Formula  Space group  Case  Theory  Remark  Substitutional energy [eV]
Sn$_{7}$Ir$_{5}$  I4mm  substitutional Pt impurity at the Ir site (9-fold site), 1 in 15  rev-vdW-DF2  doubtful: it includes the strain energy of another functional's geometry  -0.34
GaIn$_{6}$P$_{7}$  P1  substitutional S impurity at the P site (site 2 of 4), 1 in 14  MACE-MPA-0 (machine-learned potential)  -  -0.34
Sc$_{5}$CSe$_{4}$  I4/m  substitutional S impurity at the Se site, 1 in 12  DFT (LDA)  doubtful: it includes the strain energy of another functional's geometry  -0.82
Cu$_{2}$MgGeTe$_{4}$  I$\bar{4}$2m  substitutional Cd impurity at the Cu site, 1 in 8  r2SCAN+D3(BJ)-ATM  -  -0.04
hexagonal YSi$_{2}$  -  substitutional Pd impurity at the Si site, 1 in 16  DFT (r2SCAN)  -  -3.03
delafossite CuLaO$_{2}$  -  substitutional Rh impurity at the Cu site, 1 in 8  DFT (PBEsol)  -  2.07
Heusler Ni$_{2}$LiGe  Fm$\bar{3}$m  substitutional Zn impurity at the Ni site, 1 in 16  hybrid DFT (HSE06)  doubtful: it includes the strain energy of another functional's geometry  0.57
ordered Hg$_{0.75}$Zn$_{0.25}$Se$_{0.5}$Te$_{0.5}$  Pm  substitutional S impurity at the Te site (next to 4 Hg), 1 in 8  hybrid DFT (HSE06)  doubtful: it includes the strain energy of another functional's geometry  -0.14